Computed values

ZnCdAt4 [P2/m] / LDA (VWN) (remark: doubtful: it includes the strain energy of another functional's geometry) / enthalpy of mixing ΔH_mix from the P-3m1 end members CdAt2 and ZnAt2: 7.002 meV/atom